Simulation summary

DFT-PBEsol gives BaSr2Ag3O6 in C2/m a B0 of 102 GPa.
DFT-PBEsol predicts that Cr3Te2Se2 in C2/m has a B0 of 50 GPa.
rVV10 gives USi3 in Pm-3m a B0 of 123 GPa.
DFT-PBEsol predicts that TaCoSi in F-43m has a B0 of 220 GPa.
PET-OMat-S (machine-learned potential) predicts that Fe7Ni in Pmmm has a B0 of 141 GPa.
DFT-r2SCAN gives TiSn2O6 in P-31m (lattice parameters set to ZrSn2O6 values) a B0 of 147 GPa.
MACE-MPA-0 (machine-learned potential) gives Hg2SiSe4 in I-42m a B0 of 26 GPa.
EAM (force field) gives CoFe7 in Fm-3m (remark: doubtful: the cell is unstable against strain in DFT) a B0 of 117 GPa.
MACE-MPA-0 (machine-learned potential) gives MnFe2Pt2Pd5 in P4/mmm a B0 of 182 GPa.
DFT-HSE06 gives Ca2Ir4InSi3 in P-4m2 a B0 of 158 GPa.
PBEsol+D3 predicts that CsNa2As in Fm-3m has a B0 of 20 GPa.
SevenNet-0 (machine-learned potential) predicts that Hf3NbO8 in Cmmm has a B0 of 229 GPa.
DFT-PBEsol gives NbCo2Fe in P4/mmm (remark: not the ground state) a B0 of 214 GPa.
PET-OMat-S (machine-learned potential) gives HgAsP in P3m1 (remark: doubtful: it relaxed to a cell whose proportions differ from the given one's by over 8%) a B0 of 14 GPa.
DFT-r2SCAN predicts that Cs2LiInCl6 in Fm-3m has a B0 of 25 GPa.
DFT-PBEsol gives La2Rh4PtBi3 in P-4m2 a B0 of 116 GPa.
MACE-MPA-0 (machine-learned potential) predicts that VGa2 in Fddd has a B0 of 71 GPa.
PET-OMat-S (machine-learned potential) predicts that Ta2NbIr3Ga3 in Ama2 has a B0 of 204 GPa.
GFN1-xTB (tight binding) gives TaPd8 in I4/mmm a B0 of 165 GPa.
PET-OMat-S (machine-learned potential) gives FePdAs in P4/nmm a B0 of 151 GPa.
PET-MAD-S 1.6 (machine-learned potential) gives KBiSeTe in R3m a B0 of 29 GPa.
MACE-MPA-0 (machine-learned potential) gives CsMnO2 in Fd-3m a B0 of 62 GPa.
PET-OMat-S (machine-learned potential) predicts that Fe5Pd6Ge in Immm has a B0 of 139 GPa.
DFT-PBEsol gives Ni2NbGe2 in I4/mmm a B0 of 185 GPa.
PET-OMat-S (machine-learned potential) gives ZrGe2 in P6222 a B0 of 104 GPa.
MACE-MPA-0 (machine-learned potential) gives PbSiGe2 in Pmm2 (lattice parameters set to SnSiGe2 values) a B0 of 72 GPa.
DFT-HSE06 predicts that Au2CuSn in P4/mmm has a B0 of 107 GPa.
SevenNet-0 (machine-learned potential) gives SrCaCo8Sn4 in I422 a B0 of 82 GPa.
DFT-PBEsol gives CsRbLa2O4 in P-6m2 a B0 of 71 GPa.
PET-OMat-S (machine-learned potential) gives Mo2RhNi5 in Amm2 a B0 of 228 GPa.
PET-OMAD-S (machine-learned potential) gives Sc2NbSb in Ama2 a B0 of 88 GPa.
Stillinger-Weber (force field) predicts that Zn5HgS6 in P1 (remark: doubtful: it relaxed to a cell whose proportions differ from the given one's by over 8%) has a B0 of 145 GPa.